{"formula": "NiRuAl2", "sg": "I-4m2", "xc": "r2SCAN+rVV10", "calculated band gap [eV]": 0.00}
{"formula": "rhombohedral Mg₃Se₅Sn₂", "sg": "R-3m", "xc": "SOGGA", "calculated band gap [eV]": 0.33}
{"formula": "tetragonal As₃BiCa₄K₄", "sg": "I4mm", "xc": "r2SCAN", "calculated band gap [eV]": 1.74}
{"formula": "trigonal ordered GeTe₀.₂₅Se₁.₇₅", "sg": "P3m1", "xc": "LDA", "calculated band gap [eV]": 0.00}
{"formula": "monoclinic IrSr₂Zn", "sg": "Cm", "xc": "HISS", "calculated band gap [eV]": 0.00}
{"formula": "tetragonal AlGa₂Ir₃", "sg": "P4/mmm", "case": "biaxially strained by +1.5% in the (001) plane, cell otherwise fixed", "xc": "HSE06", "calculated band gap [eV]": 0.00}
{"formula": "Y2Co3Ge", "sg": "R-3m", "xc": "WC", "calculated band gap [eV]": 0.00}
{"formula": "monoclinic Li₂ScSe₄Y", "sg": "P2/m", "xc": "DD-PBE0", "calculated band gap [eV]": 2.30}
{"formula": "PdInNiSn2", "sg": "P3m1", "case": "on the lattice of PdAuNiSn2", "xc": "r2SCAN", "calculated band gap [eV]": 0.00}
{"formula": "Al4BiAsSb2", "sg": "R3m", "xc": "SCAN0", "calculated band gap [eV]": 1.53}
{"formula": "BSe", "sg": "P-3m1", "xc": "HSE06", "calculated band gap [eV]": 2.76}
{"formula": "MoSi2-type AlAu₂", "sg": "I4/mmm", "case": "biaxially strained by +1% in the (001) plane, cell otherwise fixed", "experiment": "unstrained AlAu2 (phase not stated): band gap 0 eV (metallic, no gap)", "xc": "PBEsol", "calculated band gap [eV]": 0.00}